{"formula": "amorphous SiO2 surface with 4.1 OH groups per nm² after bis(tert-butylimido)bis(dimethylamido)molybdenum reacts with O-H* to form O-Mo(NtBu)2(NMe2)* and release dimethylamine", "case": "reaction Mo(NtBu)2(NMe2)* + H2 → MoH(NtBu)2* + HNMe2, 1.45 nm² supercell", "xc": "r2SCAN+rVV10", "remark": "one patch of a glass that a learned potential made; the slab has a lower form", "interatomic distance across the newly formed Mo–H bond in the relaxed product [Å]": 1.71}
{"formula": "N-MoCl4* on amorphous Si3N4 (4.3 NH2 nm⁻², 4.3 NH nm⁻²) formed from MoCl5 and N-H* by HCl elimination", "case": "reaction MoCl4* + H2 → MoHCl3* + HCl, 1.16 nm² supercell", "xc": "r2SCAN+rVV10", "remark": "its edge-sharing tetrahedra may be unusually reactive; one patch of a glass that a learned potential made; the precursor's own reaction is doubtful; the slab has a lower form", "interatomic distance across the newly formed Mo–H bond in the relaxed product [Å]": 1.65}
{"formula": "AlN(0001), with NH2 on three in four of the top Al atoms and NH3 on the rest, carrying the product of N-H* + Mo(NtBu)2(NMe2)2 → N-Mo(NtBu)2(NMe2)* + HNMe2", "case": "reaction Mo(NtBu)2(NMe2)* + H2 → MoH(NtBu)2* + HNMe2, 1.00 nm² cell", "xc": "r2SCAN+rVV10", "remark": "the polar slab has an unscreened field; the precursor's own reaction is doubtful; the reference surface relaxed to a lower form", "interatomic distance across the newly formed Mo–H bond in the relaxed product [Å]": 1.72}